First-principles data

crystal, symmetry, system, experiment, method, remark, result
MnNiO2, P4/mmm, -, -, PBE, not the ground state, volume 10.0 Å³/atom
bcc Au (111) surface, -, 4.8 Å thin film, "Au (fcc, Fm-3m): mean surface energy 1.4 J/m² (solid surface tension)", EAM (force field), -, surface energy 1.56 J/m2